First-principles data

ordered AlTa0.5Nb0.5O4 in Cm, +1.2% isotropic strain within the (010) plane
functional: DFT (PBE)
ΔE vs. the undeformed cell: 3.505 meV atom⁻¹
avg. in-plane stress (+ = tension): 3.960 GPa

ordered In0.5Al0.5N in P3m1, -1% isotropic strain within the (11-20) plane
functional: DFT (PBEsol)
ΔE vs. the undeformed cell: 2.622 meV atom⁻¹
avg. in-plane stress (+ = tension): -3.117 GPa

D023 hafnium trialuminide, uniaxially strained by +2% along [001]
functional: PET-OMat-S (machine-learned potential)
ΔE vs. the undeformed cell: 2.992 meV atom⁻¹
applied uniaxial stress (σ > 0 for tension): 2.936 GPa

2H-tungsten(IV) selenide, uniaxially strained by +1.6% along [1-100]
functional: MACE-MPA-0+D3(BJ) (machine-learned potential)
ΔE vs. the undeformed cell: 2.917 meV atom⁻¹
applied uniaxial stress (σ > 0 for tension): 2.776 GPa